reaction Al(N(CH3)2)* + H* → Al* + HN(CH3)2* on Al-terminated Al3Ti(110) / harmonic transition-state theory on rev-vdW-DF2 (remark: this method missed its lab check on barriers; the saddle is only one stage's, and another may be higher; a lower minimum lies just before the saddle; DFT didn't follow the whole path) / log10 of the forward rate coefficient in s⁻¹ per surface site at 200 °C, for unit coverages of the reactants 1.2 / log10 of the forward rate coefficient in s⁻¹ per surface site at 300 °C, for unit coverages of the reactants 3.5 / log10 of the forward rate coefficient in s⁻¹ per surface site at 400 °C, for unit coverages of the reactants 5.1
cyclo[CH(O)CHCHCHCH]* → C5H5* + O* on the Ir(111) surface / harmonic transition-state theory on r2SCAN+rVV10//rev-vdW-DF2 (remark: the same calculation in rev-vdW-DF2 missed its lab check on barriers) / base-10 logarithm of the forward reaction rate constant in s⁻¹ at 200 °C 2.1 / base-10 logarithm of the forward reaction rate constant in s⁻¹ at 300 °C 4.0 / base-10 logarithm of the forward reaction rate constant in s⁻¹ at 400 °C 5.4 / log10(k<sub>rev</sub>/s⁻¹) at 300 °C, per site at unit coverages -0.9
reaction Rh(cod)(Cp)* + H* → Rh(cod)* + CpH* on Rh(111), cod: 1,5-cyclooctadiene / harmonic transition-state theory on rev-vdW-DF2 (remark: this method missed its lab check on barriers; the path may rise further; only an estimate, as no saddle converged) / log10 of the forward rate coefficient in s⁻¹ per surface site at 200 °C, for unit coverages of the reactants 2.5 / log10 of the forward rate coefficient in s⁻¹ per surface site at 300 °C, for unit coverages of the reactants 4.3 / log10 of the forward rate coefficient in s⁻¹ per surface site at 400 °C, for unit coverages of the reactants 5.6 / log10(k<sub>rev</sub>/s⁻¹) at 300 °C, per site at unit coverages -7.2
reaction Ru(C2H5)Cp(CO)2* → Ru(cyclo[CCHCHCHCH])(C2H5)(CO)2* + H* on Ru(0001) / harmonic transition-state theory on RPBE//rev-vdW-DF2 / base-10 logarithm of the forward reaction rate constant in s⁻¹ at 200 °C 9.3 / base-10 logarithm of the forward reaction rate constant in s⁻¹ at 300 °C 10.0 / base-10 logarithm of the forward reaction rate constant in s⁻¹ at 400 °C 10.4 / log10 γ at 300 °C, γ = reaction probability per gas-surface collision -6.7
reaction Mo((CH3)3CN)2* → Mo(CH3C(CH2)(CH3)N)((CH3)3CN)* + H* on Mo/N-terminated β-Mo2N(001) / harmonic transition-state theory on RPBE//rev-vdW-DF2 (remark: the program warned about an electronic state) / base-10 logarithm of the forward reaction rate constant in s⁻¹ at 200 °C 3.4 / base-10 logarithm of the forward reaction rate constant in s⁻¹ at 300 °C 5.1 / base-10 logarithm of the forward reaction rate constant in s⁻¹ at 400 °C 6.2 / log10(k<sub>rev</sub>/s⁻¹) at 300 °C, per site at unit coverages 5.6
WOI<sub>2</sub>* dissociation to WI<sub>2</sub>* + O* at the (110) surface of tungsten / harmonic transition-state theory on RPBE//rev-vdW-DF2 (remark: further bonds break past the saddle) / base-10 logarithm of the forward reaction rate constant in s⁻¹ at 200 °C 5.0 / base-10 logarithm of the forward reaction rate constant in s⁻¹ at 300 °C 6.2 / base-10 logarithm of the forward reaction rate constant in s⁻¹ at 400 °C 7.1
Ti(CH<sub>3</sub>)(NH<sub>3</sub>)Cl<sub>3</sub>* fragmentation step giving Ti(CH<sub>3</sub>)Cl<sub>3</sub>* + NH<sub>3</sub>* on a TiN(100) slab with an N/Ti mixed termination / harmonic transition-state theory on RPBE//rev-vdW-DF2 (remark: only an estimate, as no saddle converged) / base-10 logarithm of the forward reaction rate constant in s⁻¹ at 200 °C 10.2 / base-10 logarithm of the forward reaction rate constant in s⁻¹ at 300 °C 11.0 / base-10 logarithm of the forward reaction rate constant in s⁻¹ at 400 °C 11.6
formation of surface-bound Al(acac) and one I adatom from Al(acac)I adsorbed on the Al/Ir-terminated (110) facet of IrAl, acac: acetylacetonate / harmonic transition-state theory on r2SCAN+rVV10//rev-vdW-DF2 (remark: the same calculation in rev-vdW-DF2 missed its lab check on barriers; DFT didn't follow the whole path) / base-10 logarithm of the forward reaction rate constant in s⁻¹ at 200 °C 12.2 / base-10 logarithm of the forward reaction rate constant in s⁻¹ at 300 °C 12.6 / base-10 logarithm of the forward reaction rate constant in s⁻¹ at 400 °C 12.9 / log10(k<sub>rev</sub>/s⁻¹) at 300 °C, per site at unit coverages 7.8
step in which adsorbed CH<sub>3</sub>NC and adsorbed O react to give adsorbed CH<sub>2</sub>NC and adsorbed OH on Co(0001) / harmonic transition-state theory on optB88-vdW//rev-vdW-DF2 (remark: the same calculation in rev-vdW-DF2 missed its lab check on barriers) / log10 of the forward rate coefficient in s⁻¹ per surface site at 200 °C, for unit coverages of the reactants -0.3 / log10 of the forward rate coefficient in s⁻¹ per surface site at 300 °C, for unit coverages of the reactants 1.7 / log10 of the forward rate coefficient in s⁻¹ per surface site at 400 °C, for unit coverages of the reactants 3.1 / log10(k<sub>rev</sub>/s⁻¹) at 300 °C, per site at unit coverages 8.7
reaction NbH3Cp2* → NbH3(Cp)* + (Cp)* on Si-terminated NbSi2(10-12) / harmonic transition-state theory on RPBE//rev-vdW-DF2 / base-10 logarithm of the forward reaction rate constant in s⁻¹ at 200 °C 5.1 / base-10 logarithm of the forward reaction rate constant in s⁻¹ at 300 °C 6.3 / base-10 logarithm of the forward reaction rate constant in s⁻¹ at 400 °C 7.2 / log10 γ at 300 °C, γ = reaction probability per gas-surface collision -10.3
surface reaction BO(ads) → B(ads) + O(ads) on Si-terminated t-MoSi<sub>2</sub>(112), t = tetragonal / harmonic transition-state theory on optB88-vdW//rev-vdW-DF2 (remark: the same calculation in rev-vdW-DF2 missed its lab check on barriers; a lower path, on which other bonds change too, may exist) / base-10 logarithm of the forward reaction rate constant in s⁻¹ at 200 °C -5.0 / base-10 logarithm of the forward reaction rate constant in s⁻¹ at 300 °C -1.8 / base-10 logarithm of the forward reaction rate constant in s⁻¹ at 400 °C 0.4
MoOF<sub>2</sub>* dissociation to MoOF* + F* at the (321) surface of molybdenum / harmonic transition-state theory on rev-vdW-DF2 (remark: this method missed its lab check on barriers; no saddle was found on the path) / base-10 logarithm of the forward reaction rate constant in s⁻¹ at 200 °C 11.9 / base-10 logarithm of the forward reaction rate constant in s⁻¹ at 300 °C 12.3 / base-10 logarithm of the forward reaction rate constant in s⁻¹ at 400 °C 12.5 / log10(k<sub>rev</sub>/s⁻¹) at 300 °C, per site at unit coverages 5.6
reaction SiN(CH3)2* → N(CH3)2* + Si* on Si-terminated IrSi(011) (axes b < a < c) / harmonic transition-state theory on optB88-vdW//rev-vdW-DF2 (remark: the same calculation in rev-vdW-DF2 missed its lab check on barriers) / base-10 logarithm of the forward reaction rate constant in s⁻¹ at 200 °C 10.6 / base-10 logarithm of the forward reaction rate constant in s⁻¹ at 300 °C 11.1 / base-10 logarithm of the forward reaction rate constant in s⁻¹ at 400 °C 11.4 / log10(k<sub>rev</sub>/s⁻¹) at 300 °C, per site at unit coverages 10.6
the reaction TiI4* + SiH3* → TiI3* + SiH3I* on Si-terminated C49-TiSi2(021) (axes a < c < b) / harmonic transition-state theory on RPBE//rev-vdW-DF2 (remark: the surface itself rearranges; further bonds break past the saddle) / log10 of the forward rate coefficient in s⁻¹ per surface site at 200 °C, for unit coverages of the reactants -2.9 / log10 of the forward rate coefficient in s⁻¹ per surface site at 300 °C, for unit coverages of the reactants -0.3 / log10 of the forward rate coefficient in s⁻¹ per surface site at 400 °C, for unit coverages of the reactants 1.6 / log10(k<sub>rev</sub>/s⁻¹) at 300 °C, per site at unit coverages 5.6
reaction Hf(N(CH3)2)2(NH3)* → Hf(N(CH3)2)(NH3)* + N(CH3)2* on Hf/N-terminated HfN(100) / harmonic transition-state theory on r2SCAN+rVV10//rev-vdW-DF2 (remark: the same calculation in rev-vdW-DF2 missed its lab check on barriers; the program warned about an electronic state) / base-10 logarithm of the forward reaction rate constant in s⁻¹ at 200 °C -2.4 / base-10 logarithm of the forward reaction rate constant in s⁻¹ at 300 °C 0.3 / base-10 logarithm of the forward reaction rate constant in s⁻¹ at 400 °C 2.2
surface dissociation step SiCl<sub>2</sub>N(CH<sub>3</sub>)<sub>2</sub>* + * → SiClN(CH<sub>3</sub>)<sub>2</sub>* + Cl* on Co/Si-terminated CoSi(100) / harmonic transition-state theory on rev-vdW-DF2 (remark: this method missed its lab check on barriers) / base-10 logarithm of the forward reaction rate constant in s⁻¹ at 200 °C 6.5 / base-10 logarithm of the forward reaction rate constant in s⁻¹ at 300 °C 7.7 / base-10 logarithm of the forward reaction rate constant in s⁻¹ at 400 °C 8.4 / log10(k<sub>rev</sub>/s⁻¹) at 300 °C, per site at unit coverages 9.4
conversion of the ring species cyclo[C(CH<sub>2</sub>CH<sub>3</sub>)(SiH)CHCHCHCH]* to cyclo[C(CH<sub>2</sub>CH<sub>3</sub>)(Si)CHCHCHCH]* with release of H* onto Ni/Si-terminated NiSi(111) / harmonic transition-state theory on rev-vdW-DF2 (remark: this method missed its lab check on barriers; the surface itself rearranges) / base-10 logarithm of the forward reaction rate constant in s⁻¹ at 200 °C 7.3 / base-10 logarithm of the forward reaction rate constant in s⁻¹ at 300 °C 8.4 / base-10 logarithm of the forward reaction rate constant in s⁻¹ at 400 °C 9.1
the reaction Ta(CH3)(NH3)Cl2* → Ta(NH3)Cl2* + CH3* on N-terminated ε-TaN(10-11) / harmonic transition-state theory on optB88-vdW//rev-vdW-DF2 (remark: the same calculation in rev-vdW-DF2 missed its lab check on barriers) / base-10 logarithm of the forward reaction rate constant in s⁻¹ at 200 °C 10.1 / base-10 logarithm of the forward reaction rate constant in s⁻¹ at 300 °C 10.8 / base-10 logarithm of the forward reaction rate constant in s⁻¹ at 400 °C 11.2 / log10(k<sub>rev</sub>/s⁻¹) at 300 °C, per site at unit coverages 5.2
CCHCHCHCCC* fragmentation step giving CCHCHCHC* + C2* on a CoAl(110) slab with an Al/Co mixed termination / harmonic transition-state theory on rev-vdW-DF2 (remark: this method missed its lab check on barriers) / base-10 logarithm of the forward reaction rate constant in s⁻¹ at 200 °C 9.8 / base-10 logarithm of the forward reaction rate constant in s⁻¹ at 300 °C 10.3 / base-10 logarithm of the forward reaction rate constant in s⁻¹ at 400 °C 10.7
SiF* → F* + Si* on Ni-terminated δ-Ni<sub>2</sub>Si(100) (b < a < c setting) / harmonic transition-state theory on optB88-vdW//rev-vdW-DF2 (remark: the same calculation in rev-vdW-DF2 missed its lab check on barriers) / base-10 logarithm of the forward reaction rate constant in s⁻¹ at 200 °C 1.6 / base-10 logarithm of the forward reaction rate constant in s⁻¹ at 300 °C 3.5 / base-10 logarithm of the forward reaction rate constant in s⁻¹ at 400 °C 4.8
CH<sub>2</sub>NH* → CH<sub>2</sub>N* + H* on the Si-terminated CoSi<sub>2</sub>(111) surface / harmonic transition-state theory on RPBE//rev-vdW-DF2 / base-10 logarithm of the forward reaction rate constant in s⁻¹ at 200 °C -0.2 / base-10 logarithm of the forward reaction rate constant in s⁻¹ at 300 °C 2.2 / base-10 logarithm of the forward reaction rate constant in s⁻¹ at 400 °C 3.9 / log10(k<sub>rev</sub>/s⁻¹) at 300 °C, per site at unit coverages 0.9 / log10 γ at 300 °C, γ = reaction probability per gas-surface collision -8.6
reaction between adsorbed PtF and adsorbed H giving adsorbed Pt and adsorbed HF on Si-terminated PtSi(011) (indexed with b < a < c) / harmonic transition-state theory on RPBE//rev-vdW-DF2 / log10 of the forward rate coefficient in s⁻¹ per surface site at 200 °C, for unit coverages of the reactants -4.3 / log10 of the forward rate coefficient in s⁻¹ per surface site at 300 °C, for unit coverages of the reactants -1.4 / log10 of the forward rate coefficient in s⁻¹ per surface site at 400 °C, for unit coverages of the reactants 0.6 / log10(k<sub>rev</sub>/s⁻¹) at 300 °C, per site at unit coverages 5.8
surface dissociation step CH<sub>3</sub>CCH<sub>2</sub>N(CH<sub>3</sub>)CH<sub>3</sub>* + * → CH<sub>3</sub>CCHN(CH<sub>3</sub>)CH<sub>3</sub>* + H* on Al/Ni-terminated NiAl(110) / harmonic transition-state theory on rev-vdW-DF2 (remark: this method missed its lab check on barriers) / base-10 logarithm of the forward reaction rate constant in s⁻¹ at 200 °C 8.6 / base-10 logarithm of the forward reaction rate constant in s⁻¹ at 300 °C 9.4 / base-10 logarithm of the forward reaction rate constant in s⁻¹ at 400 °C 10.0 / log10(k<sub>rev</sub>/s⁻¹) at 300 °C, per site at unit coverages 6.5
dissociation step *Al(CH<sub>3</sub>)Cl → *AlCl + *CH<sub>3</sub> on the (111) facet of Cu / harmonic transition-state theory on rev-vdW-DF2 (remark: this method missed its lab check on barriers) / base-10 logarithm of the forward reaction rate constant in s⁻¹ at 200 °C 3.7 / base-10 logarithm of the forward reaction rate constant in s⁻¹ at 300 °C 5.1 / base-10 logarithm of the forward reaction rate constant in s⁻¹ at 400 °C 6.2 / log10(k<sub>rev</sub>/s⁻¹) at 300 °C, per site at unit coverages 10.1
cyclo[CCH<sub>2</sub>CH<sub>2</sub>CHCHCH<sub>2</sub>CH<sub>2</sub>CH]* to cyclo[CCH<sub>2</sub>CH<sub>2</sub>CHCHCHCH<sub>2</sub>CH]* + H* over Al-terminated θ-CuAl<sub>2</sub>(001) / harmonic transition-state theory on rev-vdW-DF2 (remark: this method missed its lab check on barriers) / base-10 logarithm of the forward reaction rate constant in s⁻¹ at 200 °C 1.9 / base-10 logarithm of the forward reaction rate constant in s⁻¹ at 300 °C 3.8 / base-10 logarithm of the forward reaction rate constant in s⁻¹ at 400 °C 5.1 / log10(k<sub>rev</sub>/s⁻¹) at 300 °C, per site at unit coverages 5.6
B–N bond scission of BN* to B* + N* over the Al/Sc termination of Al<sub>3</sub>Sc(111) / harmonic transition-state theory on r2SCAN+rVV10//rev-vdW-DF2 (remark: the same calculation in rev-vdW-DF2 missed its lab check on barriers; the surface itself rearranges) / base-10 logarithm of the forward reaction rate constant in s⁻¹ at 200 °C -2.3 / base-10 logarithm of the forward reaction rate constant in s⁻¹ at 300 °C 0.4 / base-10 logarithm of the forward reaction rate constant in s⁻¹ at 400 °C 2.3
reaction Ru(tmm)* → Ru(CH2C(CH)CH2)* + H* on Ru/Si-terminated CsCl-type RuSi(110), tmm: trimethylenemethane / harmonic transition-state theory on optB88-vdW//rev-vdW-DF2 (remark: the same calculation in rev-vdW-DF2 missed its lab check on barriers) / base-10 logarithm of the forward reaction rate constant in s⁻¹ at 200 °C 1.3 / base-10 logarithm of the forward reaction rate constant in s⁻¹ at 300 °C 3.3 / base-10 logarithm of the forward reaction rate constant in s⁻¹ at 400 °C 4.7 / log10(k<sub>rev</sub>/s⁻¹) at 300 °C, per site at unit coverages 5.3
dissociation of adsorbed AlH(CH<sub>3</sub>)<sub>2</sub>Cl into adsorbed Al(CH<sub>3</sub>)<sub>2</sub>Cl and an adsorbed H atom on Al-terminated γ-TiAl(110) / harmonic transition-state theory on rev-vdW-DF2 (remark: this method missed its lab check on barriers; a bond is so stretched that an adsorbate may be little more than its pieces; the saddle has no imaginary mode on a rigid slab) / base-10 logarithm of the forward reaction rate constant in s⁻¹ at 200 °C 12.1 / base-10 logarithm of the forward reaction rate constant in s⁻¹ at 300 °C 12.1 / base-10 logarithm of the forward reaction rate constant in s⁻¹ at 400 °C 12.2
surface dissociation step Al(CH<sub>2</sub>CHCH<sub>2</sub>)I<sub>2</sub>* + * → Al(CH<sub>2</sub>CHCH<sub>2</sub>)I* + I* on Al/Rh-terminated RhAl(110) / harmonic transition-state theory on r2SCAN+rVV10//rev-vdW-DF2 (remark: the same calculation in rev-vdW-DF2 missed its lab check on barriers) / base-10 logarithm of the forward reaction rate constant in s⁻¹ at 200 °C 12.6 / base-10 logarithm of the forward reaction rate constant in s⁻¹ at 300 °C 12.5 / base-10 logarithm of the forward reaction rate constant in s⁻¹ at 400 °C 12.5 / log10(k<sub>rev</sub>/s⁻¹) at 300 °C, per site at unit coverages 11.4 / log10 γ at 300 °C, γ = reaction probability per gas-surface collision 0.0
the reaction Al(N(CH3)2)3* + RuCl4* → Al(N(CH3)2)3Cl* + RuCl3* on Al-terminated RuAl(100) / harmonic transition-state theory on r2SCAN+rVV10//rev-vdW-DF2 (remark: the same calculation in rev-vdW-DF2 missed its lab check on barriers; the barrier may be too low, as DFT didn't follow the whole path; a lower minimum lies just before the saddle; only an estimate, as no saddle converged) / log10 of the forward rate coefficient in s⁻¹ per surface site at 200 °C, for unit coverages of the reactants 7.6 / log10 of the forward rate coefficient in s⁻¹ per surface site at 300 °C, for unit coverages of the reactants 8.6 / log10 of the forward rate coefficient in s⁻¹ per surface site at 400 °C, for unit coverages of the reactants 9.3
bond scission in cyclo[CH(SiH<sub>3</sub>)CHCHCHCH]* giving (Cp)* and SiH<sub>3</sub>* on the Si-terminated (210) facet of TiSi (cell edges b < c < a) / harmonic transition-state theory on rev-vdW-DF2 (remark: this method missed its lab check on barriers) / base-10 logarithm of the forward reaction rate constant in s⁻¹ at 200 °C 9.2 / base-10 logarithm of the forward reaction rate constant in s⁻¹ at 300 °C 10.0 / base-10 logarithm of the forward reaction rate constant in s⁻¹ at 400 °C 10.5 / log10(k<sub>rev</sub>/s⁻¹) at 300 °C, per site at unit coverages 4.4 / log10 γ at 300 °C, γ = reaction probability per gas-surface collision 0.0